Calculated properties

With r²SCAN, we obtain for Sc4FeSi in I422, No. 97 a magnetic moment of 0.1 μB per atom.

Calculations on NiMnO3 in R3c with r2SCAN+U yield a bulk modulus of 213 GPa.

Calculations on Th2NiP2 in P63/mmc, No. 194 with r²SCAN yield a formation energy of -1.5 eV per atom.

With r²SCAN, we obtain for Nb2MoSi2 in P4/mbm, No. 127 a volume of 15 Å³ per atom.